DFT results

With LDA, we obtain for trigonal LiTlZnSe$_2$ (space group P3m1, #156) a polycrystalline shear modulus in the Voigt-Reuss-Hill approximation of 20.87 GPa, a modulus of elasticity (Hill average) of 53.99 GPa, an elastic tensor component C$_{11}$ of 73.71 GPa and an elastic tensor component C$_{12}$ of 30.70 GPa. With r2SCAN+rVV10, we obtain for the (001) surface plane of orthorhombic SnGe$_2$ (space group Imma, #74) (H-terminated 9.0 Å slab) an EA of 3.86 eV.